r²SCAN+rVV10 gives C₁₆H₁₃ClN₂S (space group P1̄) a computed band gap Eg of 1.84 eV.
HSE gives B₁₂Cs₂I₁₂ (space group R3̄) a computed band gap Eg of 2.67 eV.
HSE gives CoMn₅S₈ (space group F4̄3m) a computed band gap Eg of 0.00 eV.
GW (G0W0 from r²SCAN) predicts that AlIrMgTi (space group F4̄3m) has a computed band gap Eg of 1.29 eV.
HSE gives C₉H₆EuN₃O₇ (space group P1̄) a computed band gap Eg of 1.94 eV.
HSE gives C13H10O4 (space group P-1) a computed band gap Eg of 2.86 eV.
HSE predicts that Sr2BiScO6 (space group P21/c) has a computed band gap Eg of 3.71 eV.
r²SCAN predicts that PmCmV₂O₈ (space group I4̄m2) (remark: 4f levels left out) has a computed band gap Eg of 2.60 eV.